First-principles data

Task: estimate the GGA-PBEsol result for GaAlIn₂B₂P₆ [P1, #1].
Answer: average volume per atom 18.3 A^3/atom

Task: estimate the HSE06 result for Cd₄SeSPo₂ [I4̄, #82].
Answer: maximum zone-centre phonon frequency ω_max of the modelled cell 250.0 1/cm and enthalpy of mixing ΔH_mix from the I4̄2d end members Cd₂SPo and Cd₂SePo 0.625 meV per atom

Q: What does GGA-PBEsol give for GaIn₂YN₄ [Pm, #6]?
A: The transverse wave speed c_T in a polycrystalline solid is 2.761 km/s and the θ_D from elastic constants is 375.6 K.

Q: What does LAK give for AlGaCu₂Zr₂ [P6̄m2, #187] (remark: doubtful: it includes the strain energy of another functional's geometry)?
A: The heat of formation is -0.42 eV per atom.

Task: estimate the vdW-DF-cx result for TaW3N4 [Amm2].
Answer: mean density of states in a window of roughly ±0.2 eV centred on E_F 0.449 states/eV per atom

Q: What does GGA-PBEsol give for M-fergusonite lutetium orthoniobate?
A: The average volume per atom is 11.7 A^3/atom.

Q: What does GGA-PBEsol give for rocksalt aluminium antimonide?
A: The mean density of states in a window of roughly ±0.4 eV centred on E_F is 0.492 states/eV per atom and the maximum zone-centre phonon frequency ω_max of the modelled cell is 213.7 1/cm.

Q: What does optB88-vdW give for Sr₆Te₂S₃Se [C2, #5] (remark: doubtful: it includes the strain energy of another functional's geometry)?
A: The enthalpy of mixing ΔH_mix from the C2/m end members Sr₆S₅Se and Sr₆Te₅Se is 38.51 meV per atom.

Q: What does PET-OMAD-S+D3(BJ) (machine-learned potential) give for ordered Al₂Se₁.₅S₁.₅ [Cm, #8] (+1% uniaxial strain along [001])?
A: The lowest Γ-point phonon frequency excluding acoustic modes (imaginary reported as negative) is 40.66 1/cm.

Task: estimate the r²SCAN+D3(BJ) result for AlGaTe3 [Cmc21].
Answer: average volume per atom 29.3 A^3/atom

Task: estimate the AM05 result for ordered PbS₀.₆Te₀.₄ [C2/m, #12].
Answer: heat of formation -0.42 eV per atom

Task: estimate the HSE06 result for MgTeO4 [I-4] (on the lattice of MgSeO4).
Answer: calculated electronic band gap 5.08 eV

Task: estimate the GGA-PBEsol result for AlZnAu₂Li [P3m1, #156].
Answer: C33 232.6 GPa, C44 25.29 GPa, free-carrier plasma energy averaged over all directions 7.029 eV, in-plane Drude plasma frequency 6.718 eV, Drude plasma energy ħω_p along the c axis 7.615 eV and directionally averaged resistivity–mean free path product 10.19 10⁻¹⁶ Ω m²

Task: estimate the LDA result for GaAl₄CuO₈ [R3m, #160].
Answer: average volume per atom 9.2 A^3/atom

Task: estimate the r²SCAN result for 4H-carborundum [P6₃mc, #186] (+1.5% biaxial strain in the (10-10) plane).
Answer: calculated E_g^dir 3.691 eV
In experiments on unstrained SiC (cubic, F-43m), the smallest direct gap is 6.0 eV (300 K).

Task: estimate the rVV10 result for SnPb₂Br₆ [R3̄m, #166].
Answer: lowest Γ-point phonon frequency excluding acoustic modes (imaginary reported as negative) 17.53 1/cm